Computed values

compound  space group  functional  result
SrZrTiIr2  I-4m2  DFT-r2SCAN  interband ε2 (3 eV) 11; interband ε2 (5 eV) 13
BaCaLa2Rh  P4/mmm  DFT-r2SCAN  states at the Fermi level 0.87 per eV per atom